Simulation summary

indium gallium oxide (amorphous, 1 In per 2 Ga), O atom (bonded to 1 In and 2 Ga; 2.66 Å from the defect) at an O vacancy holding one H (charge +1; as H on metal; the missing O was bonded to 3 Ga; nearest metals Ga at 1.6 Å, Ga at 2.8 Å, Ga at 2.9 Å, In at 3.1 Å and Ga at 3.5 Å)
functional: HSE06 on r²SCAN geometries
remark: such values missed their lab check; a learned potential made the glass
quadrupole coupling C_Q of ¹⁷O: 5.24 MHz

α-cristobalite SiO$_{2}$(101) with a single-silanol surface concentration of 4.9 × 10¹⁴ cm⁻², reaction O-AlBr2* + NH3 → O-AlBr(NH2)* + HBr (co-reactant's ligand exchange; following O-H* + AlBr3 → O-AlBr2* + HBr; the grafted Al is bonded to one O and one OH of the surface), computational cell spanning 1.63 nm^2
functional: RPBE//r²SCAN+rVV10
remark: r2SCAN+rVV10 missed its lab check on barriers; a lower path may exist; the saddle covers only part of the step; the saddle may be that of another motion
activation barrier (from the adsorbed state): 2.12 eV
transition-state energy (relative to the separated reactants): 1.07 eV

a-Al$_{2}$O$_{3}$ (7.2 F/nm²), surface Al atom (bonded to F and 4 O, and to F of the adsorbate; 1.9 Å below the adsorbate-free surface's top heavy atom) beside intact adsorbed hexafluorobutadiene, adsorption density 0.90 nm⁻²
functional: PBEsol ΔSCF on r²SCAN+rVV10 geometries
remark: its lab check passed, but had no case like this; one small patch, and a learned potential made the glass; the surface is metastable, as it has a lower form
core-level Al 2p3/2 binding-energy shift (relative to the substrate's own line): 0.80 eV

4H-SiC (P6$_{3}$mc), complex formed by O at an interstitial site and a C self-interstitial (O$_\text{i}$–C$_\text{i}$), spin-polarized, total moment 1 μB at charge state -1 and 0 μB at charge state -2
functional: HSE06 hybrid DFT
remark: such values missed their lab check
relaxation energy (charge -1, from the geometry of charge -2): 0.83 eV
Huang Rhys factor (charge -1, from the geometry of charge -2): 20
effective phonon energy (charge -1, along the -1/-2 configuration coordinate): 38 meV
relaxation energy (charge -2, from the geometry of charge -1): 0.55 eV
Huang Rhys factor (charge -2, from the geometry of charge -1): 9.2
effective phonon energy (charge -2, along the -1/-2 configuration coordinate): 55 meV

an O vacancy near the interface of amorphous ZrO2 on amorphous SiO2, 4.0 Å into the amorphous ZrO2 from interface 2, at a site bonded to 3 Zr
functional: TASK
remark: one site in one model; the glass itself may hold the carrier; the same calculation in HSE06 missed its lab check
transition level above valence band of amorphous ZrO2 (0/-1): 4.32 eV

GaN, complex formed by F at an interstitial site and Ga-site Al (F$_\text{i}$–Al$_\text{Ga}$), charge 0, spin 1/2, about Cs symmetry, nucleus: N with 3 Ga at 1.88 to 1.94 Å and 1 F at 2.10 Å, with the most spin
functional: PBEsol on HSE06 geometries
remark: this charge is never the stable one
isotropic ¹⁴N hyperfine coupling a: 24.4 MHz
axial ¹⁴N hyperfine coupling b (A∥ = a + 2b): 34.7 MHz
quadrupole coupling eQVzz/h of ¹⁴N: 3.18 MHz
net spin on the atom (in its Voronoi cell): 0.704 electrons

octafluorocyclobutane adsorbed on fluorinated monoclinic ZrO2(-111), with 18.0 F per nm², adsorbed without dissociation, 0.75/nm²
functional: r²SCAN+rVV10
remark: the surface is metastable, as it has a lower form
net Bader charge on the adsorbate: 0.00 e
vacuum level shift on adsorption: -0.19 eV

gas-phase dissociative ionization e⁻ + ScCl$_{3}$(thf) → ScCl$_{3}$ + THF⁺ + 2 e⁻, thf: tetrahydrofuran
functional: B2GP-PLYP-D3(BJ)//ωB97X-D3(BJ)
remark: not checked against measurements
thermochemical threshold energy at 0 K: 11.11 eV